DFT results

Formula	Symmetry	Case	Method	Remark	Result	experiment
HfCoPdIn	P4/nmm, #129	-	PBEsol+DMFT	-	largest lasting magnetic moment of any d shell in the paramagnetic regime 0.523 μB; largest unscreened (instantaneous) d-shell local moment 1.464 μB; QP mass enhancement 1.725	-
MgMnTeO6	P312	at 4 GPa	mTASK	not the ground state	net spin moment 0.3 μB/atom	-
Rb2MgHgF6	Fm-3m, #225	-	r²SCAN	-	volume per atom 16 A^3/atom	-
Pd2BiTe	P-6m2, #187	-2.4% uniaxial strain along [1-100]	HISS	-	volume per atom 22 A^3/atom	-
Ni2Pt	P-3m1	-	rMS-RPBEl	-	mean density of states in a window of roughly ±0.2 eV centred on EF 1.141 states/eV per atom; average Fermi velocity 3.290 10⁵ m/s; spin polarization around the Fermi energy -70.22 %; largest local magnetic moment (spin contribution) 0.829 μB	-
Cu3SbSe4	Amm2, #38	-	HSE06	-	calculated E_gap 0.0 eV	Cu3SbSe4 (I-42m): band gap = 0.31 eV (298 K)
TlIBr6	P-1, #2	on the lattice of KIBr6	HSE06	-	calculated E_gap 2.5 eV	-
Ga2Si2Se7	C2/m	-	PBEsol	-	lowest ω_opt(Γ) (< 0 if imaginary) -125.5 1/cm	-
VNi2Te6	C2/m, #12	at 6 GPa	vdW-DF2	-	mean density of states in a window of roughly ±0.2 eV centred on EF 0.659 states/eV per atom; spin polarization around the Fermi energy 22.15 %; largest local magnetic moment (spin contribution) 1.813 μB	-
ScBiSb2S3Te3	Pm, #6	-	r2SCAN+D3(BJ)	-	a-axis lattice constant 7.052 Å; b 4.023 Å; lattice parameter c 10.46 Å; D_calc 5.644 g cm⁻³; ⟨dNN⟩ 2.727 Å; interaxial angle β in the conventional cell 104.6 degrees	-
W2TiTe6	P-6m2, #187	-	LDA	-	mean density of states in a window of roughly ±0.2 eV centred on EF 0.275 states/eV per atom	-
Sc3CoGa3Ge2	P-62m, #189	-	PBEsol	-	bulk modulus B 108 GPa	-
LuTaO4	Cmc21, #36	+1% uniaxial strain along [001]	TASK	-	CBM effective mass 1.51 mₑ	-
Ba4Si3O10	I4/mmm, #139	-	SevenNet-0 (machine-learned potential)	-	formation energy -2.5 eV per atom	-
Al2SSe2	Cc, #9	+1% uniaxial strain along [001], other dimensions held	PBEsol	-	CBM effective mass 0.22 mₑ	-
ScMnPb	P4/nmm, #129	-	PBEsol	without LO-TO splitting	top zone-centre optical mode 227 1/cm	-